Al11Ti5 (P4mm), point defect Zn_Al (site 7 of 7), site fraction 1/22 by r2SCAN+SOC -> substitution energy 0.41 eV
AsSbTe3 (C2/m), point defect Si_Sb, site fraction 1/6 by r2SCAN+D3(BJ) -> substitution energy 0.73 eV